DFT results

Task: estimate the LAK on r²SCAN geometries result for an In atom (neighbours O at 2.02, 2.08, 2.16 and 2.18 Å; H at 1.85 Å; nearest metal In at 3.17 Å; 1.85 Å from the defect) at an O vacancy with one H 3.1 Å away (charge -1; as H on metal; the missing O was bonded to 3 In; the metals nearest to the vacant site are In at 1.5 Å, In at 2.1 Å, In at 2.4 Å, Zn at 2.4 Å and In at 3.6 Å) in non-crystalline In-Zn oxide of metal composition In:Zn = 2:1 (remark: such values missed their lab check, which had only other elements; a learned potential made the glass; it may ionize in a larger cell; metals trap two of the electrons, and in HSE06 such forms are almost never as stable as charge +1; includes a lasting rearrangement of the glass).
Answer: QCC C_Q for In-115 216 MHz and quadrupole asymmetry parameter η 0.71

Task: estimate the LAK on r²SCAN geometries result for an In atom (bonded to 6 O; 3.92 Å from the defect) at an O vacancy holding one H (charge +1; as H on metal; the missing O was bonded to 3 In and 1 Ga; nearest metals In at 2.0 Å, In at 2.1 Å, Ga at 2.1 Å, In at 2.7 Å and Ga at 3.7 Å) in amorphous In-Ga oxide (In:Ga = 3:1) (remark: such values missed their lab check, which had only other elements; a learned potential made the glass; the sign means little, as η is near 1).
Answer: QCC C_Q for In-115 -175 MHz